Calculated properties

Formula  System  Functional  Normal kinetic energy of SiBr3(SiH) at 453.15 fs [eV]  Normal kinetic energy of SiBr3(SiH) at 614.63 fs [eV]
surface obtained by adding 6.8 HBr units per nm² to clean Si(100) with p(2×2) dimer buckling  recoil ejection of SiBr3(SiH) from the surface, one run with SiBr3(SiH) recoiling as a unit at an initial 7.341 eV along the outward normal, bound to the surface by 2 Si–Si bonds, its Si starting 3.10 Å below the uppermost atom, 1.18 nm² supercell at 0 K  r²SCAN molecular dynamics  0.13  0.14